Calculated properties

compound; symmetry; system; theory; remark; result
monoclinic OsSbP; P2₁/c, monoclinic; -; r2SCAN+rVV10; -; magnetic moment 0.00 μB per atom
Pb2Ta2O7; Cmc21; -; DFT-HSE06; -; calculated least direct gap 4.12 eV
orthorhombic dicobalt germanide(001); Pnma, orthorhombic; -; DFT-r2SCAN; -; surface energy 1.52 J/m²
rhombohedral Zn₅InTe₆; R3m, rhombohedral; -; DFT-r2SCAN; without spin-orbit coupling; calculated band gap 0.07 eV
Ba6CaZr(BO3)6; R-3; -; r2SCAN+rVV10; -; bulk modulus 81 GPa
tetragonal Ti₅TaPd₈; P4mm, tetragonal; spin polarization neglected; DFT-r2SCAN; -; formation energy -0.54 eV per atom
BiGeTe2I; R3m; -; r2SCAN+D4; -; formation energy -0.22 eV per atom
hexagonal Sr₂CoTaO₆; P6₃/mmc, hexagonal; -; DFT-r2SCAN; -; formation energy -2.84 eV per atom
chalcopyrite Ga₀.₅Al₀.₅As; -; -; DFT-r2SCAN; -; magnetic moment 0.00 μB per atom
orthorhombic Cs₂Cu₂SnS₄; Fddd, orthorhombic; -; r2SCAN+rVV10; -; "mean surface energy of the equilibrium shape 0.29 J/m²; share of the equilibrium shape on its main form of face 43 %; flatness of the equilibrium shape 1.02; elongation of the equilibrium shape 2.48; sphericity of the equilibrium shape 0.84; formation energy of a 5 nm particle -0.776 eV per atom"
cubic ordered SnTe₀.₂₅Se₀.₇₅; P2₁3, cubic; -; r2SCAN+rVV10; -; volume 29.2 Å³ per atom
Ir3O7; C2/c; -; DFT-r2SCAN; -; bulk modulus 218 GPa
monoclinic Ca₃Nb₄O₁₂F₂; C2/c, monoclinic; -; DFT-r2SCAN; -; magnetic moment 0.00 μB per atom
monoclinic Ag₁₆Al₁₆GeSe₂₃S₈; P2, monoclinic; -; r2SCANh; -; formation energy -0.78 eV per atom
Sc3Hf2Sn3; P63/mcm; -; DFT-r2SCAN; -; volume 22.9 Å³ per atom
rhombohedral (H₃O)NH₄Ge₂I₆; R3, rhombohedral; -; derived from a search for surface states (r2SCAN+rVV10); may differ on a face or cut of like energy; share of the crystal's semilocal gap that the face keeps 100 %
orthorhombic Mn₃Fe₂Ge₂Si; Ibam, orthorhombic; -; DFT-r2SCAN; -; "density 7.26 g/cm³; energy above competing phases 79 meV/atom; cohesive energy 4.08 eV/atom; states at Fermi level 0.38 per eV per atom"
trigonal TiGeO₄; P3₁21, trigonal; -; DFT-HSE06; -; magnetic moment 0.00 μB per atom
aluminate sodalite Sr₄Al₆O₁₂Se; -; -; an estimate of Ce³⁺'s light (r2SCAN+U ΔSCF and a learned potential's force constants); -; "estimated Stokes shift of Ce³⁺ 0.13 eV; estimated width of each of Ce³⁺'s two emission bands at 300 K 145 meV"
cubic Li₃IrH₆(110); Im3̄m, cubic; -; DFT-r2SCAN; -; surface energy 0.52 J/m²
cubic Mg₃Co₂; P4₁32, cubic; -; DFT-r2SCAN; -; "largest atomic moment 1.76 μB; magnetisation 0.47 T; size of the spin polarisation at Fermi level 23 %; lead of parallel spins over the best other order 63.8 meV per magnetic atom"
triclinic Y₇AlTcSi₇O₂₈; P1, triclinic; -; DFT-HSE06; -; calculated band gap 3.67 eV
Tb4Zr2N5; P-3m1; (0001) surface; DFT-r2SCAN; -; surface energy 1.53 J/m²
rhombohedral mercury titanate; R3̄c, rhombohedral; -; DFT-r2SCAN; -; calculated band gap 1.83 eV
UReB4; Pmmm; -; DFT-r2SCAN; -; formation energy -0.29 eV per atom
α-Ga2O3; R-3c; -; G₀W₀@r2SCAN (with r2SCAN's spin-orbit coupling added); -; "calculated least direct gap by G0W0 with spin-orbit coupling 5.49 eV; calculated excess of the least direct gap over the band gap by G0W0 with spin-orbit coupling 0.27 eV"
tetragonal Ta₂CN(105); I4₁/amd, tetragonal; -; DFT-r2SCAN; -; surface energy 1.92 J/m²
monoclinic Cs₃Li₂SiAs₃; C2/m, monoclinic; -; DFT-HSE06; -; calculated band gap 1.87 eV
monoclinic KNiCr₄S₈(201̄); C2/m, monoclinic; -; DFT-r2SCAN; -; work function 4.01 eV
tetragonal HgIn₂SnP₄; I4̄2m, tetragonal; -; r2SCAN+rVV10, with faces that a learned potential relaxed and DFT didn't; -; formation energy of a 5 nm particle, from slabs that a learned potential relaxed and DFT didn't -0.007 eV per atom
TiRhSn; F-43m; -; DFT-r2SCAN; -; bulk modulus 141 GPa
trigonal Ca₄Bi₂O₉; P3̄c1, trigonal; -; G₀W₀@r2SCAN (with r2SCAN's spin-orbit coupling added); -; "calculated least direct gap by G0W0 with spin-orbit coupling 3.69 eV; calculated excess of the least direct gap over the band gap by G0W0 with spin-orbit coupling 0.07 eV"